Computed values

When phosphorus substituting for sulfur (site 3 of 3) in Sc8Se3S4 [C2/m, #12] (site fraction 1/8) is calculated with GAM (remark: doubtful: it includes the strain energy of another functional's geometry), the energy of substitution is 0.5 eV. When a neutral vanadium vacancy in Ta2V3Co [R-3m, #166] (24-atom supercell, elemental reference states) is calculated with MS-B86bl (remark: doubtful: it includes the strain energy of another functional's geometry), the formation energy E_f is 2.6 eV. We ran r2SCAN on BaIrPdO6 [P312, #149] and found that its max. atomic spin moment m_s is 1.214 μB. When germanium substituting for aluminum (site 7 of 7) in Al7As5Sb2 [R3m, #160] (site fraction 1/21) is calculated with PBEsol, the theoretical energy of the lowest unoccupied state relative to the highest occupied state is 0.000 eV. We ran r2SCAN on Rb3K2LiBi2 [R-3m, #166] and found that its ΔH_f is -0.5 eV/atom. We ran AM05 on a neutral selenium self-interstitial in Cd4HgZnSe6 [P3m1, #156] (48-atom supercell, elemental reference states) (remark: doubtful: it includes the strain energy of another functional's geometry) and found that its formation energy E_f is 1.4 eV. When phosphorus substituting for indium in InGaO3 II (site fraction 1/8) is calculated with PBEsol, the theoretical max. energy gap near E_F is 0.712 eV and the theoretical energy of the lowest unoccupied state relative to the highest occupied state is 0.460 eV. Experiment gives undoped InGaO3 (β-Ga2O3 type, C2/m) a band gap of 3.3 eV (approximate). We ran HSE06 on Pb6SnSe4Te3 [Cm, #8] and found that its theoretical max. energy gap near E_F is 0.744 eV and its theoretical energy of the lowest unoccupied state relative to the highest occupied state is 0.744 eV.